Simulation summary

Calculations on interstitial Cu in In2Si2O7 in C2/m with the study of a defect (r2SCAN, against HSE06's band edges) yield a defect formation energy at mid-gap under the most favorable growth conditions of 1.47 eV and a Cu_i formation energy (E_F at midgap, elemental Cu reference) of 1.47 eV.